Formula	Space group	System	Method	Remark	Result	experiment
Ba2SnTiO6	Fm-3m	Sb substituting for Ti, 1 in 4	PBEsol	-	lattice parameter along the a axis 8.183 angstrom; average distance from the impurity site to the 6 nearest atoms 2.043 angstrom; change in cell volume per atom 2.471 %	-
(110) ZrPtSi surface	#216	6.5-Å-thick slab	PET-OMat-S+D3(BJ) (machine-learned potential)	-	surface energy σ 2.36 J/m^2	-
(010) FeNiB surface	#46	10.0-Å-thick slab	PBEsol	-	D(E) averaged from about 0.2 eV below to about 0.2 eV above EF 0.756 states/eV per atom; spin polarization ratio near the Fermi energy -48.73 %; largest atomic spin magnetic moment 2.518 Bohr magnetons	-
CaF2	#139	Va(F)^×, 24-atom supercell at +1% (001) epitaxial strain	PBE+D4	-	net spin magnetisation per cell 1 Bohr magnetons; largest atomic spin magnetic moment 0.299 Bohr magnetons	-
TaNbAsP	Pc	-	r2SCAN	-	shortest interatomic distance d_min 2.553 angstrom	-
Ba2HfZrO6	#123	Va(Hf)^×, 40-atom simulation cell	PBEsol	doubtful: the moment doesn't fit the electron count, so bands are partly filled on this k-mesh	computed largest spacing between adjacent energy levels near the Fermi level 2.953 eV; computed occupied-unoccupied gap 0.000 eV	-
corundum-type In2O3	R-3c	(0001) surface, 14.6 Å film	HSE06@PBE	-	computed minimum direct band gap 2.626 eV	bulk In2O3 (cubic, Ia-3): band gap 2.8 eV (direct)
BiSbSeTe2	-	sheet	SCAN	-	electron affinity 4.46 eV	-
InSb	-	(110) film, about 9 Å thick	PBE	-	computed minimum direct band gap 0.908 eV	-
Si2GeO6	C2	-	PBEsol	-	computed largest spacing between adjacent energy levels near the Fermi level 4.501 eV; computed occupied-unoccupied gap 4.501 eV	-
(10-10) wurtzite CdS surface	-	14.6-Å-thick slab	PBEsol	-	computed E_gap 1.28 eV	bulk CdS (P63mc): band gap 2.4 eV (295 K)
BaNCSCl	#11	-	PBEsol	-	Cl–neighbour distance averaged over the 4 closest atoms 3.147 angstrom	-
GeSnSSe	R3m	(11-20) surface, 6.0 Å film	LDA	-	electron affinity 4.18 eV	-
β-Ge3N4	#176	Va(Ge)^×, 28-atom simulation cell	B3LYP	doubtful	computed largest spacing between adjacent energy levels near the Fermi level 1.639 eV	-
InN	-	(110) film, ≈11-Å-thick layer	HSE06@PBE	-	computed minimum direct band gap 0.921 eV	-
YSbO4	#13	-	MACE-MPA-0+D3(BJ) (machine-learned potential)	-	polycrystalline shear modulus in the Voigt-Reuss-Hill approximation 68.07 GPa; Hill-averaged Young's modulus 171.7 GPa; highest Gamma-point phonon wavenumber of the calculated cell 723.0 cm⁻¹; ν_VRH 0.261; polycrystalline longitudinal sound velocity 5.962 km/s; polycrystalline shear wave velocity 3.390 km/s	-